{"formula": "Sc6GaS4", "sg": "Cmcm", "xc": "r2SCAN+rVV10", "formation energy [eV atom⁻¹]": -1.7}
{"formula": "UNi4In", "sg": "F-43m", "xc": "r2SCAN meta-GGA", "formation energy [eV atom⁻¹]": -0.2}
{"formula": "N4Ti6Zn", "sg": "P-3m1", "xc": "r2SCAN meta-GGA", "formation energy [eV atom⁻¹]": -1.5}
{"formula": "Rh2Si", "sg": "Pnma", "xc": "r2SCAN meta-GGA", "formation energy [eV atom⁻¹]": -0.7}
{"formula": "LaLu7Bi8O32", "sg": "I4", "xc": "B3LYP", "formation energy [eV atom⁻¹]": -2.1}
{"formula": "AgGeSc", "sg": "P6_3/mmc", "case": "ISPIN = 1", "xc": "r2SCAN meta-GGA", "formation energy [eV atom⁻¹]": -0.5}
{"formula": "orthorhombic chromium vanadate", "sg": "Cmcm", "xc": "HSE06 hybrid DFT", "formation energy [eV atom⁻¹]": -2.4}
{"formula": "Ag3BiSe4", "sg": "P21/c", "xc": "r2SCAN+rVV10", "formation energy [eV atom⁻¹]": -0.2}